compound  system  theory  remark  mean energy of the majority-spin Re d level in the valence band (above the valence band edge) [eV]  bottom of the majority-spin Re d level in the valence band (above the valence band edge) [eV]  top of the majority-spin Re d level in the valence band (above the valence band edge) [eV]  filling of the majority-spin Re d level in the valence band [%]  share on Re of the majority-spin Re d level in the valence band [%]
HfS2 in space group P-3m1 doped to 3.1×10²⁰ cm⁻³ with Re on the Hf sublattice (2.08% of sites)  bulk layered material, ordered neutral dopants, lattice constants fixed at pristine r2SCAN+rVV10 values, SOC neglected  LAK on r2SCAN+rVV10 geometries  not checked against measurements  -0.21  -0.33  -0.11  100  38